Calculated properties

Compound  System  Theory  Remark  Result
α-cristobalite SiO$_{2}$(101) at a hydroxyl coverage of 4.9 nm⁻² (one OH per silanol Si)  reaction O-Si(SiCl3)(OH)2* + H2O → O-Si(OH)3* + SiHCl3 (co-reactant's ligand exchange; following O-H* + Si2Cl6 → O-Si(SiCl3)Cl2* + HCl and then O-Si(SiCl3)Cl2* + H2O → O-Si(SiCl3)Cl(OH)* + HCl and then O-Si(SiCl3)Cl(OH)* + H2O → O-Si(SiCl3)(OH)2* + HCl; the grafted Si is bonded to one O of the surface; SiCl3 = trichlorosilyl), 1.63 nm² supercell  r2SCAN+rVV10  so low a frequency is only rough  lower bound on the magnitude of the unstable-mode frequency at the transition state 80 cm-1
β-Si3N4(0001) with 6.0 NH2 and 6.0 NH per nm²  etch step (*N)2ZrF2 + HF(g) → (*N)ZrF3 + *NH (HF breaking the Zr-N back bond; once the site has reacted with 1 HF; Zr in place of the reacting Si atom; the site also has a dative bond to *NH; the site also has a dative bond to *NH2), 1.50 nm² cell  r2SCAN+rVV10  the saddle covers only a later part of the step; the saddle may be that of another motion; so low a frequency is only rough  lower bound on the wavenumber of the unstable (imaginary) mode at the TS 53 cm-1
dimer-reconstructed (100) face of Si$_{0.5}$Ge$_{0.5}$ with OH bound to each dimer's silicon atom and H to its germanium partner, alternating sides along the row  etch step (*Ge)2(*GeH)Si(OH) + H2O(g) + H2O(g) → (*Ge)2Si(OH)2 + *GeH2 + H2O(g) (H2O breaking the Si-Ge dimer bond, with a second H2O as the proton's relay), Si site, starting coordination 1 O (1.66 Å) + 3 Ge (2.39, 2.39, 2.46 Å), rupture of the 2.46 Å bond, lateral cell area 1.22 nm²  r2SCAN+rVV10  one random arrangement of the alloy; so low a frequency is only rough  lower bound on the wavenumber of the unstable (imaginary) mode at the TS 116 cm-1
clean (0001) surface of AlN with aluminum adatoms in a 2×2 pattern  reaction Si2H6(g) → SiH3* + SiH3* (dissociative adsorption; SiH3 goes to the Al adatom and SiH3 to the Al rest atom) at an adatom and the nearest rest atom (bare Al and bare Al), 1.00 nm² supercell  r2SCAN+rVV10  the saddle may be that of another motion; so low a frequency is only rough  lower bound on the magnitude of the unstable-mode frequency at the transition state 125 cm-1
OH/H-terminated Si(100)-(2×1) (one of each per dimer, all OH on the same side of the dimer row)  reaction O-H* + O-SiH2(NEt2)* → (O)2SiH2* + HNEt2 (later ligand exchange; following O-H* + SiH2(NEt2)2 → O-SiH2(NEt2)* + HNEt2; the grafted Si is bonded to one O of the surface), 1.18 nm² supercell  r2SCAN+rVV10  so low a frequency is only rough  lower bound on the magnitude of the unstable-mode frequency at the transition state 181 cm-1